- At2Cd (space group R-3m), freestanding sheet, 3L: MGGAC EA 3.75 eV
- CdCl6KSb(11-20) slab (space group P312), 13.7 Å thick film: N12-SX EA 2.83 eV
- α-stannous oxide (space group P4/nmm), freestanding sheet, 1L nanosheet: r²SCAN+D3(BJ) EA 2.37 eV [experiment: SnO (P4/nmm): electron affinity 3.8 eV (printed film about 4 nm thick, UPS)]
- BeS5Zn4(11-20) slab (space group R3m), 7.4 Å thick film: HISS EA 2.87 eV
- Ba2Si3O8 (space group P21/c), (100) surface, 12.4 Å film: PBEsol+D3(BJ) EA 1.46 eV
- Mg2PbS3, thin film exposing the (11-20) face, about 8 Å thick, orientation given in the ordered crystal's axes, with tin in place of the outermost lead: HSE03 EA 3.29 eV
- WMoSSe3 (space group P21/m), sheet, 4 layers: DFT-LDA EA 4.11 eV
- AlGaSe3, Ge incorporated on the Ga sublattice (Ge_Ga) in a sheet, 1 of 6 replaced: BEEF-vdW (remark: doubtful) EA 5.12 eV
- BaInP(100) slab (space group Pnma), 3.8 Å thick film: HSE06 hybrid DFT EA 2.53 eV
- ordered GaSe0.5S0.5 (space group Pm), freestanding sheet, 1L nanosheet: HSE06+D3(BJ) EA 3.41 eV
- Ge2Sn(001) slab (space group Imma), H-capped slab of thickness 6.0 Å: HSE06 hybrid DFT EA 3.40 eV
- S5Se5Sn4Ti, neutral Se vacancy (V_Se) (site 1 of 5) in a sheet, cell size N_atoms = 30: DFT (PBEsol) (remark: doubtful: it relaxed to a cell whose proportions differ from the given one's by over 8%) EA 5.25 eV
- TlOCl (thallium oxychloride), I incorporated on the Cl sublattice (I_Cl) in a sheet, 1 of 8 replaced: r2SCAN meta-GGA (remark: doubtful) EA 6.05 eV
- Ni2P2O7 (space group C2/m), (110) surface, 5.0 Å film: BEEF-vdW (remark: not the ground state) EA 6.37 eV
- MgPb2S3 (space group Immm), (010) surface, 11.5 Å film: HSE06 hybrid DFT EA 2.97 eV
- At3CsK2(10-10) slab (space group P-3m1), 9.0 Å thick film: DFT-LDA EA 2.54 eV
- MgCdS2 (space group Pmmn), (010) surface, 15.9 Å film: DFT-LDA EA 4.45 eV
- Cd2CuInS4(100) slab (space group I-42m), 14.1 Å thick film: r2SCAN meta-GGA EA 4.13 eV
- Cl2Se2Zr (space group C2/m), freestanding sheet, 1L nanosheet: DFT-LDA EA 4.70 eV
- Al2NP(010) slab (space group Cm), 10.4 Å thick film: HSE06@PBE EA 2.83 eV
- BaO6RuV(11-20) slab (space group P312), 5.1 Å thick film: HSE12 (remark: not the ground state) EA 3.97 eV
- CsCaMnCl6 (space group C2), (100) surface, 6.9 Å film: HSE06 hybrid DFT EA 5.74 eV
- CaIrY(110) slab (space group F-43m), 16.6 Å thick film: r2SCAN meta-GGA EA 2.96 eV
- K2NaBi (space group P63/mmc), (10-10) surface, 4.9 Å film: r2SCAN meta-GGA EA 1.50 eV
- CdSbO2Cl (space group P21/m), (010) surface, 10.0 Å film: vdW-DF3-opt1 EA 3.67 eV
- HgSSeZn(110) slab (space group P2221), 4.1 Å thick film: WC EA 3.93 eV
- BaCoO3 (barium cobaltite) (space group Cmcm), (100) surface, 11.4 Å thick film: r²SCAN+rVV10 EA 4.44 eV
- AsGeNSr2(010) slab (space group P21/m), 7.9 Å thick film: DFT (PBEsol) EA 2.78 eV
- YNbN2O (space group Pmc21), (010) surface, 6.2 Å film: DFT (PBEsol) EA 4.02 eV
- Au2BrCs3(110) slab (space group P4/mmm), 8.9 Å thick film: HSE06 hybrid DFT EA 1.82 eV
- LiNbO6W(100) slab (space group P-421m), 7.0 Å thick film: sX-LDA EA 5.15 eV
- InGaAs2 (space group P-4m2), (100) surface, 14.5 Å film: DFT (PBEsol) EA 4.27 eV